DFT results

[HSE] monoclinic GaRuCl5 [C2/c]: calculated band-gap energy = 2.39 eV